Pm-3m SrTl(110) on P4/nmm BaZrN2(001) | r²SCAN+rVV10 | shortest nearest-neighbor distance across the interface: 2.54 Å | interface dipole potential step ΔV: 1.89 eV
P63/mmc Zr(0001) on Pnnm FeSe2(010), fit 3 | r²SCAN+rVV10 | shortest nearest-neighbor distance across the interface: 2.52 Å | interface dipole potential step ΔV: -0.412 eV
P63/mmc Zr(10-10) on Pmn21 Ag3PS4(110) | r²SCAN+rVV10 | shortest nearest-neighbor distance across the interface: 2.43 Å | interface dipole potential step ΔV: -1.04 eV
Pm-3m TmIn3(110) on I-42d AgAlSe2(101) | r²SCAN+rVV10 | shortest nearest-neighbor distance across the interface: 2.68 Å | interface dipole potential step ΔV: -0.997 eV
P6/mmm SrPd5(10-10) on I-42d CdSnP2(110) | r²SCAN+rVV10 | shortest nearest-neighbor distance across the interface: 2.21 Å | interface dipole potential step ΔV: 0.709 eV
Fm-3m Pd(110) on P41212 SiO2(100), fit 4 | r²SCAN+rVV10 | shortest nearest-neighbor distance across the interface: 2.13 Å
Pt(100)/Cu<sub>2</sub>CdGeSe<sub>4</sub>(001) interface | r²SCAN+rVV10 | shortest nearest-neighbor distance across the interface: 2.42 Å | interface dipole potential step ΔV: 1.26 eV
Al(100)/MgSiAs<sub>2</sub>(101) interface | r²SCAN+rVV10 | shortest nearest-neighbor distance across the interface: 2.43 Å | interface dipole potential step ΔV: -0.0234 eV